Calculated properties

We ran r²SCAN+rVV10 on Nd2ZnSb4 [P-4m2] and found that its bulk modulus is 65 GPa.
We ran DFT-PBEsol on FeSi-type RuGe and found that its mean atomic volume is 14.1 A^3/atom.
We ran RPBE on a (1 1 0) slab of β-CoAl and found that its RPBE ΔE_ads(*O) is -0.392 eV.
We ran DFT-r2SCAN on PdHf7Zr8O32 [P1] and found that its total magnetic moment per atom is 0.00 μ_B/atom.
When chlorine at an interstitial site (Cl_i) in Hf2InN [P6_3/mmc, #194] is calculated with DFT-r2SCAN, the single-atom chlorine binding energy in the host is -2.75 eV, the volume occupied by a single inserted Cl atom is 20.5 Å³ and the ΔM_tot of the cell on adding one Cl atom is 0.00 μ_B.
When a (10-10) slab of Sc9In3N2 [P-3m1, #164] is calculated with r²SCAN+rVV10, the specific surface energy is 1.62 J/m^2.
When a (1 0 1) slab of Zr2N [P4_2/mnm, #136] is calculated with DFT-PBEsol, the specific surface energy is 2.37 J/m^2.
When a dilute O solute in Hf3Al3C5 [P6_3/mmc, #194] is calculated with DFT-r2SCAN, the ΔH_sol(O on C site) is -3.68 eV, the enthalpy of solution of O substituting for C at the solubility limit is 1.81 eV and the change in supercell volume on replacing one carbon atom with oxygen is -0.8 Å³.
When Ti4VGe3 [I4/mcm, #140] is calculated with DFT-r2SCAN, the bulk modulus is 145 GPa.
We ran DFT-r2SCAN on the (1-33) surface of Ti2Ta4Nb5 [P-1] and found that its specific surface energy is 2.37 J/m^2.
When a (1 0 1) slab of Ta3Ni7 [P-1, #2] (NM calculation) is calculated with DFT-r2SCAN, the specific surface energy is 2.85 J/m^2.
When NH4NO3 [P-421m] is calculated with r²SCAN+rVV10, the total magnetic moment per atom is 0.00 μ_B/atom.
When Hf15RuGe16 [Cm, #8] is calculated with DFT-r2SCAN, the shear modulus is 58 GPa and the tensile modulus is 151 GPa.
We ran r²SCAN+rVV10 on Mg2SnGeP4 [I-4, #82] and found that its density is 3.24 g/cm^3, its E_compound − E_competing phases is 11 meV atom⁻¹ and its atomization energy per atom is 3.56 eV per atom.
We ran DFT-r2SCAN on a (0001) slab of Fe6CoGe [R3m, #160] and found that its specific surface energy is 2.06 J/m^2.
We ran r²SCAN+U+rVV10 on a (0 0 1) slab of CrO2 [Pnma, #62] and found that its specific surface energy is 0.96 J/m^2.